crystal & space group & theory & remark & result \\
\hline
ZrTaGa & #129 & DFT-r2SCAN & - & mean Zr Bader volume 16.4 Å^3; mean Ta Bader volume 18.3 Å^3; mean Ga Bader volume 22.2 Å^3 \\
Fe$_{2}$N (diiron nitride) & #2 & DFT-r2SCAN & - & Bader partial charge averaged over Fe sites 0.76 e; Bader partial charge averaged over N sites -1.53 e \\
Cs$_{2}$SnSe$_{3}$ & #12 & r2SCAN+rVV10 & - & dE_g/dP 44.1 meV/GPa; calculated volumetric deformation potential of the energy gap -0.62 eV; calculated slope of the minimum direct gap vs. ln(V/V$_{0}$) -0.62 eV; bulk modulus (K) 14.0 GPa \\
CaLaCu$_{3}$ & #63 & DFT-r2SCAN & metallic, and in good metals electrons carry most of the heat & B/G 3.20; longitudinal acoustic velocity 3.62 km/s; transverse speed of sound 1.70 km/s; average speed of sound 1.91 km/s; characteristic Debye temperature Θ 204 K; minimum lattice thermal conductivity 0.50 W/(m·K) \\
CeNiScSe$_{3}$ & #63 & DFT-r2SCAN & - & magnitude of the Sc quadrupole coupling constant 7.24 MHz; Sc NQR frequency ν$_{NQR}$ (highest line) 1.50 MHz \\
Rb2Pa2UTe6 & C2/m & r2SCAN+rVV10 & - & plasma frequency ω$_{p}$ 0.90 eV; rms band velocity at the Fermi level 1.69 ×10⁵ m/s; electrical resistivity times electron MFP 116 ×10⁻¹⁶ Ω m²; lowest plasma frequency ω$_{p}$ 0.29 eV; largest intraband plasma frequency 1.22 eV; ρλ along the most favorable axis 61.6 ×10⁻¹⁶ Ω m² \\
Ba$_{2}$LaPaS$_{6}$ & #14 & r2SCAN+rVV10 & - & mean Ba Bader volume 27.7 Å^3; mean La Bader volume 20.9 Å^3; mean Pa Bader volume 18.4 Å^3; mean S Bader volume 32.6 Å^3 \\
YPt$_{10}$Bi & #47 & DFT-r2SCAN & - & R at λ = 450 nm 59 %; R at λ = 550 nm 63 %; R at λ = 633 nm 64 %; R at λ = 650 nm 64 % \\
La$_{2}$Mn$_{2}$O$_{7}$ & #227 & r2SCAN+U & - & E_above_hull 80 meV atom⁻¹; mass density 6.10 g/cm3 \\
ordered Cs$_{0.25}$Rb$_{0.75}$I & #65 & r2SCAN+rVV10 & - & principal component of the electric field gradient at the cesium site 0.82 ×10²¹ V/m²; electric field gradient asymmetry η at the cesium nucleus 0.88; magnitude of the Cs quadrupole coupling constant 0.068 MHz; Cs NQR frequency ν$_{NQR}$ (highest line) 0.013 MHz \\
Ca$_{3}$Pd$_{9}$GeB$_{2}$ & #164 & DFT-r2SCAN & - & NN Pd–B separation 2.06 Å; NN Pd–Ge separation 2.51 Å; NN Ca–Pd separation 2.90 Å \\
Mn$_{3}$Ni$_{5}$ & #65 & DFT-r2SCAN & - & V/N 11.5 Å^3/atom \\
Ca$_{4}$PdGe & #15 & DFT-r2SCAN & - & V/N 29.4 Å^3/atom \\
MoMn$_{2}$GeN & #123 & DFT-r2SCAN & - & electron occupation of the 4d subshell per molybdenum atom 5.2; molybdenum 4d band centre (filled states only, Fermi level at zero) -3.10 eV; electron occupation of the 3d subshell per manganese atom 5.6; manganese 3d band centre (filled states only, Fermi level at zero) -3.04 eV; electron occupation of the 4s subshell per germanium atom 1.4; germanium 4s band centre (filled states only, Fermi level at zero) -9.89 eV \\
Ag2InF5 & Pnma & DFT-r2SCAN & - & ΔE$_{f}$ -2.01 eV/atom \\
Y$_{2}$Au$_{3}$Zn & #69 & DFT-r2SCAN & - & imaginary part of the interband dielectric function at 0.5 eV 68; imaginary part of the interband dielectric function at 0.75 eV 53; imaginary part of the interband dielectric function at 1 eV 36; imaginary part of the interband dielectric function at 1.25 eV 22; imaginary part of the interband dielectric function at 1.5 eV 15; imaginary part of the interband dielectric function at 2 eV 11 \\